Computed values

| Compound | Symmetry | Case | Theory | Remark | Result | measured |
|---|---|---|---|---|---|---|
| RbBe2F5 | C2 | under +6.75% shear between [001] and [010] | r2SCAN | without LO-TO splitting | maximum zone-center phonon frequency (no LO-TO splitting) 971 cm-1 | - |
| B2PAs | P-4m2 | at 16 gigapascals | DSH | - | theoretical band-gap energy 1.74 eV | - |
| Zn7Se6Te | R3m | - | HSE06 | - | electron effective mass 0.13 m_e | - |
| ScZrAl4 | F-43m | at the lattice parameters of ScZrGa4 | r2SCAN | - | average nearest-neighbor distance 2.776 Å; average Al-site bond length (6 nearest neighbors) 2.626 Å | - |
| Sc3S4 | I4/mmm | under biaxial strain of +1.6% in the (100) plane | r2SCAN | - | λe-ph 0.279; mean free path of electrons at room temperature 8.130 nm | - |
| Ga3BP4 | P-4m2 | under biaxial strain of +1.5% in the (001) plane | DSH | - | theoretical band-gap energy 1.49 eV | - |
| NaCl-type tin monoselenide | - | - | r2SCAN | - | length of lattice vector a 6.022 Å; density 6.012 g/cm^3; average nearest-neighbor distance 3.011 Å; average distance d_avg from Sn to the 6 nearest atoms 3.011 Å | a = 6.02 Å (cF8); SnSe (Pnma): density 6.179 g/cm³ |
| Sc3InO | Pm-3m | - | LDA | - | Poisson's ratio from the Hill-averaged bulk and shear moduli 0.238; longitudinal sound speed in the polycrystalline material 6.357 km s⁻¹; transverse elastic wave velocity in the polycrystal 3.727 km s⁻¹; Debye temperature from elastic constants 484.9 K | - |
| V4ReMo3 | Fmmm | - | PBEsol | without LO-TO splitting | maximum zone-center phonon frequency (no LO-TO splitting) 315 cm-1 | - |
| NbW | Fd-3m | - | LDA | - | volume per atom 16.0 A^3/atom | - |
| YLaSi2 | Pmc21 | - | r2SCAN | - | E_form -0.82 eV/atom | - |
| ZrPtO4 | I41md | - | r2SCAN | - | density 8.122 g/cm^3; average nearest-neighbor distance 2.011 Å; length of lattice vector a 6.697 Å; c lattice constant 6.388 Å; average Zr-site bond length (6 nearest neighbors) 2.083 Å | - |
| Tl3SbSe3 | R3m | - | PBEsol | - | Debye temperature from elastic constants 114.8 K | - |
| SrPbV2O8 | P-3 | - | HSE06 | - | theoretical Eg (direct) 3.975 eV | - |
| CaZr2Ag2 | I4/mmm | - | HSE06 | - | theoretical band-gap energy 0.00 eV | - |
| Ag4In | I4/m | - | PBEsol | - | E_form -0.06 eV/atom | - |
| FrInO2 | I-42d | +2% uniaxial strain parallel to [100] | HSE06 | - | theoretical Eg (direct) 3.028 eV | - |
| ordered Hf0.5Zr0.5Au | P4mm | - | PET-OMAD-S (machine-learned potential) | - | volume per atom 19.1 A^3/atom | - |
| CsCl-type IrAl | - | under biaxial strain of +1.5% in the (110) plane | r2SCAN-L | - | volume per atom 13.8 A^3/atom | - |
| Pt (platinum) | - | under biaxial strain of +2.25% in the (111) plane | optB86b-vdW | - | ab-plane ρ × λ 4.074 10⁻¹⁶ Ω m²; ρ0 × λ (∥ c) 3.159 10⁻¹⁶ Ω m²; E_strain 13.47 meV/atom; average of the two in-plane principal stresses (tension taken as positive) 6.240 GPa | - |
| KNaAsH | P3m1 | - | LDA | doubtful | ε∞ (isotropic average) 5.803; isotropically averaged refractive index n(λ → ∞) 2.409 | - |
| ordered InP0.5As0.25Sb0.25 | I-4 | - | r2SCANh | - | theoretical band-gap energy 0.80 eV | - |
| ordered InSiTe0.5S2.5 | Cm | - | r2SCAN+D3(BJ) | - | volume per atom 23.5 A^3/atom | - |
| Al6P5As | C222 | at 2 gigapascals | LDA | - | theoretical Eg (direct) 1.416 eV | - |